Simulation summary

With HSEsol, we obtain for ordered HfS0.2Se1.8 in Cm, #8 a calculated E_g^dir of 1.280 eV.
With SOGGA, we obtain for CrPt5As in P4/mmm, #123 a mean density of states in a window of roughly ±0.4 eV centred on E_F of 0.767 states/eV per atom, a spin polarization ratio near the Fermi energy of 68.13 % and a largest atomic spin magnetic moment of 2.879 Bohr magnetons.